Relaxed structures from a DFT study of Al on Si's site near the interface of SiO2 on the polar faces of Al0.25Ga0.75N

They can include metastable forms and reference structures, such as a clean host or a free molecule. Learned potentials proposed many of the starting structures, and made any amorphous part.

A periodic cell (Al21Ga59H6N75O73Si32, net moment 1 μB), relaxed in HSE06:
266
Lattice="11.4786 0 0 -0.4415 11.4701 0 0.8757 -0.6175 24.9292" pbc="T T T"
H 4.198 2.661 0.01
N 8.515 7.207 0.464
N 9.459 4.168 0.683
N 0.221 6.456 0.706
N 2.415 8.776 0.666
N 4.66 11.085 0.713
N 1.952 0.391 0.848
N 6.289 4.889 0.765
N 3.334 5.673 0.781
N 5.463 7.914 0.761
N 10.843 9.569 0.819
N 10.425 1.119 0.913
N 7.282 1.904 0.887
N 1.085 3.371 0.857
N 7.815 10.317 0.875
N 4.193 2.674 1.027
Ga 8.079 5.417 1.248
Ga 10.343 7.725 1.225
Ga 11.211 4.69 1.348
Ga 7.259 8.508 1.348
Ga 4.14 9.301 1.344
Al 1.164 10.028 1.298
Ga 6.84 0.097 1.412
Ga 3.773 0.838 1.417
Al 0.654 1.616 1.442
Ga 9.077 2.39 1.4
Al 5.063 6.146 1.429
Ga 1.987 7.033 1.355
Al 9.544 10.842 1.423
Ga 5.966 3.167 1.526
Ga 2.833 3.936 1.484
N 8.081 5.452 3.243
N 10.319 7.719 3.206
N 1.145 9.985 3.235
N 6.825 0.092 3.349
N 0.672 1.635 3.315
N 9.025 2.404 3.347
N 11.216 4.69 3.288
N 5.047 6.21 3.319
N 2.011 6.992 3.327
N 7.205 8.48 3.287
N 4.171 9.228 3.32
N 9.491 10.787 3.303
N 3.763 0.85 3.363
N 5.958 3.204 3.439
N 2.848 3.987 3.407
Ga 1.979 0.321 3.913
Ga 10.371 1.117 3.927
Ga 9.435 4.208 3.927
Al 6.369 4.973 3.943
Ga 0.201 6.477 3.901
Ga 8.563 7.219 3.907
Al 5.474 7.98 3.915
Al 2.425 8.756 3.917
Ga 10.829 9.501 3.871
Ga 7.713 10.273 3.937
Ga 7.265 1.878 3.991
Ga 4.17 2.654 3.986
Ga 1.065 3.424 3.961
Al 3.302 5.738 3.955
Ga 4.626 11.022 3.976
N 6.367 4.972 5.835
N 3.271 5.752 5.849
N 5.458 8.019 5.816
N 2.437 8.738 5.843
N 10.808 9.509 5.82
N 1.967 0.341 5.852
N 10.355 1.109 5.865
N 7.232 1.841 5.923
N 4.152 2.651 5.919
N 1.024 3.44 5.89
N 9.478 4.213 5.875
N 0.214 6.449 5.869
N 8.564 7.244 5.858
N 7.663 10.307 5.892
N 4.637 11.011 5.928
Al 1.959 6.98 6.44
Al 6.806 0.088 6.504
Ga 3.729 0.84 6.502
Ga 0.646 1.621 6.491
Ga 9.023 2.396 6.466
Ga 5.936 3.188 6.507
Ga 2.809 3.955 6.475
Al 11.215 4.694 6.467
Ga 8.119 5.462 6.529
Ga 5.051 6.242 6.526
Ga 10.339 7.745 6.476
Ga 7.216 8.504 6.515
Al 4.179 9.25 6.471
Ga 1.086 10.031 6.474
Ga 9.471 10.78 6.46
N 11.208 4.667 8.349
N 1.953 6.959 8.341
N 6.791 0.108 8.396
N 0.674 1.579 8.432
N 9.009 2.385 8.384
N 2.829 3.919 8.405
N 10.306 7.773 8.42
N 4.208 9.23 8.38
N 1.092 10.096 8.435
N 9.471 10.767 8.395
N 3.696 0.884 8.451
N 5.893 3.23 8.456
N 8.063 5.443 8.479
N 5.089 6.245 8.511
N 7.165 8.479 8.475
Al 4.139 2.677 8.943
Ga 2.408 8.762 8.919
Ga 10.336 1.101 8.986
Ga 7.237 1.912 9.026
Ga 9.442 4.165 9.028
Ga 3.302 5.683 9.038
Ga 0.142 6.461 8.951
Ga 7.69 10.282 9.007
Ga 4.586 11.041 9.03
Al 1.979 0.37 9.066
Ga 1.053 3.391 9.053
Al 6.344 4.954 9.149
Ga 8.544 7.238 9.114
Ga 10.807 9.538 9.094
Al 5.45 8.007 9.16
N 4.099 2.731 10.774
N 2.38 8.688 10.847
N 10.316 1.117 10.886
N 9.448 4.107 10.937
N 0.175 6.487 10.875
N 7.717 10.291 10.92
N 2.007 0.391 11.015
N 7.269 1.917 10.972
N 1.002 3.313 10.998
N 3.221 5.726 11.016
N 4.543 11.024 11.015
N 6.322 4.938 11.11
N 8.558 7.24 11.05
N 5.361 8.079 11.147
N 10.851 9.581 11.089
Al 1.896 6.957 11.166
Ga 6.809 0.111 11.502
Ga 3.819 1.007 11.503
Ga 11.208 4.676 11.542
Ga 9.453 10.831 11.55
Al 0.562 1.539 11.571
Al 9.035 2.371 11.552
Ga 5.832 3.083 11.567
Ga 2.765 3.896 11.645
Al 3.958 9.334 11.644
Ga 1.201 10.048 11.595
Ga 8.17 5.407 11.664
Ga 10.353 7.739 11.749
Ga 7.238 8.539 11.675
Ga 4.978 6.223 11.815
O 5.063 1.983 13.011
O 2.63 9.725 13.095
O 11.709 0.954 13.186
O 9.308 2.135 13.242
H 2.82 3.802 13.168
O 6.927 -0.084 13.268
O 11.34 5.162 13.277
H 10.553 7.854 13.269
O 8.652 5.24 13.388
O 7.543 8.909 13.439
O 4.92 6.101 13.646
O 9.075 11.043 13.716
Si 10.287 1.083 13.953
Si 7.494 10.402 14.013
Si 10.036 5.245 14.204
Si 5.162 2.278 14.619
O 3.185 7.704 14.694
Si 2.924 9.287 14.684
O 6.311 3.439 14.771
O 4.317 10.058 14.889
Si 4.065 6.364 14.986
O 3.673 2.687 15.098
O 10.121 4.012 15.236
O 2.944 5.206 15.226
O 10.013 6.56 15.184
O 5.595 1.02 15.513
O 10.588 1.458 15.491
O 6.882 10.456 15.517
O 1.105 3.223 15.683
Si 2.643 3.72 15.794
O 1.761 9.589 15.767
Si 5.343 10.92 15.794
O 7.662 5.604 15.89
Si 11.019 2.95 16.016
Si 7.048 4.088 16.071
Si 8.854 6.679 16.286
O 4.944 6.557 16.374
O 8.534 8.271 16.518
O 10.761 9.746 16.576
O 8.08 3.033 16.73
Si 0.796 9.394 17.079
O 5.858 4.255 17.158
Si 9.346 9.43 17.325
O 4.883 10.593 17.29
O 2.961 3.724 17.355
O 10.562 3.051 17.579
O 8.454 10.752 17.629
Si 5.476 5.729 17.7
O 9.353 6.189 17.746
O 0.768 7.866 17.689
Si 9.003 2.972 18.07
O 1.286 10.457 18.221
O 6.803 6.251 18.53
Si 2.984 4.565 18.71
Si 5.276 -0.393 18.822
O 1.65 5.489 18.801
O 4.268 5.56 18.752
O 9.794 8.961 18.814
O 8.799 1.597 18.866
Si 8.328 5.772 18.926
Si 8.352 0.061 18.962
O 4.4 0.971 18.951
Si 1.207 7.033 19.037
O 8.512 4.165 19.068
O 6.783 -0.009 19.199
O 2.519 7.825 19.492
O 4.293 9.816 19.674
Si 1.598 -0.48 19.77
O 3.142 3.393 19.803
O 2.12 1.024 20.047
Si 3.533 1.838 20.028
O 11.508 6.929 20.19
Si 9.856 9.877 20.159
O 11.081 10.914 20.177
O 8.83 6.495 20.279
O 8.547 10.795 20.26
Si 3.155 8.954 20.456
O 1.956 10.007 20.759
Si 10.121 7.155 21
O 4.459 1.937 21.349
O 9.949 8.739 21.285
O 3.625 8.165 21.746
O 5.697 -0.223 22.208
O 10.046 6.547 22.543
Si 5.259 1.271 22.57
O 11.486 4.343 23.249
O 6.527 1.998 23.289
O 5.412 4.26 23.261
O 1.791 7.305 23.326
O 1.602 0.555 23.421
O 10.325 1.93 23.393
O 8.828 4.132 23.408
O 2.794 4.603 23.398
O 7.329 6.298 23.392
O 5.628 8.674 23.435
Al 3.431 8.246 23.481
O 8.508 8.354 23.57
O 2.932 9.927 23.584
O 10.276 10.315 23.629
O 7.679 10.879 23.621
O 4.099 1.038 23.739
Ga 7.067 3.724 23.738
Ga 1.267 5.526 23.704
O 4.602 6.609 23.65
Si 8.907 6.782 23.666
Ga 5.912 10.457 23.665
Si 10.262 3.476 23.797
Ga 11.348 0.532 23.861
Si 4.22 5.021 23.929
Si 2.943 -0.085 23.994
Si 6.111 7.248 23.95
Si 8.809 9.859 24.036
H 11.668 9.041 24.728
H 8.099 1.243 24.794
H 2.036 2.763 24.766

A periodic cell (Al21Ga59H6N75O73Si32, charge -1), relaxed in HSE06:
266
Lattice="11.4786 0 0 -0.4415 11.4701 0 0.8757 -0.6175 24.9292" pbc="T T T"
N 8.501 7.155 0.484
N 2.349 8.756 0.628
N 4.62 11.032 0.629
N 9.406 4.126 0.711
N 0.175 6.399 0.747
N 5.428 7.896 0.727
N 6.249 4.869 0.773
N 3.31 5.68 0.764
N 10.772 9.534 0.836
N 1.903 0.415 0.908
N 7.23 1.876 0.889
N 1.041 3.364 0.879
N 7.787 10.292 0.864
N 10.381 1.106 0.951
N 4.148 2.666 0.987
Ga 10.322 7.685 1.219
Al 1.098 10.027 1.21
Ga 3.751 0.819 1.346
Ga 8.04 5.389 1.255
Ga 1.928 7.008 1.322
Ga 7.227 8.48 1.312
Ga 4.085 9.259 1.279
Ga 6.793 0.053 1.36
Ga 9.02 2.361 1.417
Ga 2.795 3.942 1.447
Ga 11.163 4.669 1.356
Al 5.027 6.144 1.406
Al 9.506 10.819 1.427
Al 0.605 1.625 1.472
Ga 5.92 3.145 1.516
N 10.284 7.697 3.217
N 1.107 9.966 3.204
N 6.785 0.065 3.317
N 3.74 0.831 3.32
N 0.632 1.623 3.34
N 11.174 4.662 3.309
N 8.045 5.429 3.252
N 5.016 6.193 3.307
N 1.978 6.972 3.316
N 7.171 8.458 3.268
N 4.132 9.205 3.281
N 9.454 10.767 3.309
N 8.98 2.38 3.364
N 5.92 3.183 3.431
N 2.817 3.97 3.386
Ga 10.803 9.479 3.846
Ga 1.953 0.294 3.868
Ga 10.332 1.095 3.922
Ga 9.398 4.186 3.926
Al 6.332 4.954 3.927
Al 3.269 5.722 3.929
Ga 0.169 6.456 3.88
Ga 8.529 7.202 3.891
Al 5.438 7.964 3.883
Al 2.386 8.739 3.876
Ga 7.673 10.249 3.909
Ga 4.587 10.996 3.935
Ga 7.219 1.847 3.971
Ga 4.131 2.631 3.956
Ga 1.036 3.412 3.953
N 1.945 0.321 5.827
N 6.337 4.952 5.825
N 3.245 5.732 5.833
N 5.429 8.002 5.795
N 2.41 8.72 5.821
N 10.781 9.492 5.808
N 10.325 1.09 5.864
N 7.2 1.819 5.911
N 4.123 2.63 5.9
N 1.002 3.424 5.888
N 9.447 4.193 5.878
N 0.188 6.43 5.864
N 8.532 7.226 5.851
N 7.632 10.288 5.875
N 4.609 10.99 5.903
Ga 8.991 2.376 6.448
Al 11.189 4.676 6.449
Al 1.934 6.963 6.413
Ga 10.311 7.726 6.45
Al 4.15 9.232 6.441
Ga 1.062 10.012 6.44
Ga 9.441 10.758 6.436
Al 6.776 0.066 6.479
Ga 3.704 0.82 6.472
Ga 0.623 1.6 6.461
Ga 5.906 3.167 6.483
Ga 2.787 3.937 6.454
Ga 8.089 5.445 6.512
Ga 5.023 6.226 6.501
Ga 7.186 8.487 6.491
N 11.188 4.647 8.336
N 1.936 6.942 8.325
N 6.77 0.09 8.378
N 3.677 0.866 8.433
N 0.654 1.56 8.41
N 8.985 2.368 8.37
N 5.873 3.212 8.441
N 2.814 3.901 8.391
N 10.282 7.755 8.401
N 4.187 9.212 8.36
N 1.071 10.075 8.412
N 9.447 10.749 8.378
N 8.042 5.427 8.468
N 5.07 6.228 8.497
N 7.142 8.464 8.459
Al 4.122 2.66 8.925
Ga 0.121 6.445 8.921
Ga 2.388 8.745 8.894
Al 1.956 0.349 9.027
Ga 10.315 1.084 8.957
Ga 7.216 1.894 9.007
Ga 1.037 3.372 9.025
Ga 9.421 4.148 9.008
Ga 3.285 5.665 9.017
Ga 7.668 10.264 8.986
Ga 4.569 11.021 9.003
Al 6.327 4.936 9.129
Ga 8.521 7.223 9.093
Al 5.431 7.99 9.139
Ga 10.785 9.519 9.061
N 4.089 2.71 10.763
N 0.158 6.473 10.847
N 2.365 8.672 10.83
N 10.303 1.102 10.863
N 9.438 4.091 10.92
N 7.7 10.278 10.904
N 1.987 0.368 10.979
N 7.261 1.902 10.954
N 0.995 3.294 10.973
N 3.209 5.707 11.003
N 8.54 7.229 11.034
N 4.534 11.007 10.998
N 6.318 4.921 11.092
Al 1.881 6.938 11.137
N 5.348 8.066 11.132
N 10.833 9.564 11.063
Ga 3.793 0.977 11.441
Ga 6.798 0.101 11.492
Al 0.55 1.525 11.537
Al 9.026 2.354 11.533
Ga 11.202 4.66 11.509
Ga 9.439 10.817 11.518
Ga 5.827 3.07 11.558
Ga 2.752 3.877 11.634
Ga 8.166 5.394 11.649
Al 3.944 9.318 11.632
Ga 1.181 10.029 11.552
Ga 10.338 7.723 11.721
Ga 7.225 8.529 11.664
Ga 4.973 6.207 11.788
O 5.102 2.023 13.018
O 2.669 9.713 13.08
O 11.718 0.942 13.155
O 9.319 2.127 13.225
H 2.805 3.775 13.158
O 11.384 5.149 13.242
H 10.547 7.841 13.24
O 6.944 -0.081 13.259
O 8.7 5.258 13.365
O 7.541 8.911 13.429
O 4.962 6.073 13.618
O 9.088 11.038 13.71
Si 10.304 1.078 13.933
Si 7.506 10.404 14.007
Si 10.086 5.245 14.175
Si 5.223 2.315 14.619
O 3.282 7.724 14.673
Si 2.99 9.3 14.669
O 6.386 3.461 14.765
O 4.361 10.105 14.875
Si 4.134 6.37 14.966
O 3.746 2.734 15.131
O 10.174 4.006 15.202
O 2.991 5.238 15.229
O 10.09 6.555 15.162
O 5.657 1.056 15.511
O 10.639 1.464 15.463
O 6.914 10.471 15.519
O 1.167 3.233 15.668
Si 2.696 3.755 15.811
O 1.846 9.581 15.774
Si 5.38 10.955 15.799
O 7.749 5.603 15.881
Si 11.079 2.954 15.988
Si 7.127 4.093 16.067
O 5.042 6.567 16.333
Si 8.943 6.678 16.275
O 8.623 8.27 16.504
O 10.874 9.691 16.592
O 8.149 3.028 16.723
Si 0.917 9.409 17.114
O 5.937 4.269 17.153
Si 9.446 9.413 17.325
O 4.897 10.643 17.289
O 2.983 3.789 17.377
O 10.634 3.063 17.552
O 8.572 10.753 17.604
Si 5.578 5.759 17.67
O 9.455 6.185 17.727
O 0.987 7.93 17.816
Si 9.082 2.976 18.059
O 1.376 10.542 18.193
O 6.909 6.278 18.485
Si 3.099 4.621 18.736
O 4.374 5.627 18.724
Si 5.357 -0.384 18.84
O 9.868 8.94 18.816
Si 8.456 0.057 18.938
O 8.903 1.597 18.852
O 1.792 5.557 18.903
Si 8.423 5.786 18.911
O 4.477 0.969 19.044
O 8.59 4.173 19.048
O 6.882 0.002 19.136
Si 1.339 7.088 19.193
Si 1.664 -0.375 19.729
O 4.419 9.796 19.667
O 3.331 3.451 19.812
O 2.584 7.867 19.824
O 2.091 1.174 19.927
Si 3.564 1.87 20.054
O 11.55 6.911 20.211
Si 9.938 9.852 20.164
O 8.633 10.786 20.238
O 11.166 10.889 20.16
O 8.895 6.511 20.261
Si 3.277 9.11 20.61
O 2.128 10.255 20.746
Si 10.181 7.131 21.04
O 10.024 8.724 21.295
O 4.341 1.881 21.465
O 3.748 8.617 22.027
O 5.795 -0.239 22.118
O 10.056 6.445 22.53
Si 5.231 1.174 22.597
O 5.394 4.286 23.235
O 1.509 7.204 23.194
O 6.128 8.623 23.232
O 11.478 4.243 23.311
O 10.202 1.887 23.418
O 6.416 1.978 23.363
O 8.789 4.09 23.415
O 2.772 4.599 23.424
O 7.375 6.25 23.42
O 1.565 0.822 23.531
Al 2.866 8.215 23.477
O 4.602 6.643 23.608
O 8.725 8.316 23.572
O 10.316 10.336 23.643
Ga 5.982 10.364 23.557
O 7.736 10.883 23.615
Ga 7.022 3.726 23.745
Ga 1.208 5.534 23.68
Si 8.943 6.73 23.673
O 4.127 0.709 23.75
Si 10.214 3.433 23.823
O 2.176 9.821 23.776
Ga 11.303 0.564 23.896
Si 4.198 5.065 23.898
Si 6.122 7.218 23.887
Si 8.851 9.837 24.023
Si 2.758 -0.099 24.06
H 11.619 8.988 24.742
H 8.072 1.228 24.795
H 1.955 2.738 24.785
H 5.101 2.069 24.901
